Formula  Symmetry  Method  DOS at E_F [per eV per atom]
Ta2CuZn3  P63/mmc  r2SCAN meta-GGA  0.82
NiAu₃Zn₆  P2₁/m, #11  r2SCAN meta-GGA  0.30
Rh₂InSn  P4/mmm, #123  r2SCAN meta-GGA  0.44
TiPt3Ga  C2/c  r2SCAN meta-GGA  0.38
YMgIr  P6̄2m, #189  r2SCAN meta-GGA  0.43
Y₃Mg₃PtCuAg  P6̄, #174  r2SCAN meta-GGA  0.79
Au₅Ga₂Al₂  P1̄, #2  r2SCAN meta-GGA  0.25
BaRh₂GaAs  I4mm, #107  r2SCAN meta-GGA  0.25
Ca₈In₃  P1̄, #2  r2SCAN meta-GGA  0.32
La₄Pt₃Au  Pmm2, #25  r2SCAN meta-GGA  0.78
Sr₂NiPt₄Si₃  P4̄m2, #115  r2SCAN meta-GGA  0.51
Y₃Ag₄Sn₄  Immm, #71  r2SCAN meta-GGA  0.21